First-principles data

amorphous WO3 with 4.1 OH per nm² (a model of tungsten's native oxide), reaction [C2H3O2]* + Hf(NMe2)4 → NMe2* + [C2H3O2]Hf(NMe2)3 (Hf(NMe2)4 = tetrakis(dimethylamido)hafnium) at a full inhibitor layer of acetic acid (bound by AcOH + OH* → C2H3O2* + H2O; 3.4 per nm²), less one molecule per cell,, 1.46 nm² cell, gas at 10 Pa; transition-state theory on HSE06-D3(BJ)//r2SCAN+rVV10 (remark: not checked against measurements; from a constrained structure, not a true saddle; its electronic state is in doubt; may be too low, as electrons probably enter the slab's coarsely sampled conduction band; one patch of a glass that a learned potential made; with estimated vibrations); log10 of the net rate per site in s⁻¹ at 150 °C, ignoring competing reactions -13.9; log10 of the net rate per site in s⁻¹ at 250 °C, ignoring competing reactions -12.3; log10 of the net rate per site in s⁻¹ at 350 °C, ignoring competing reactions -11.2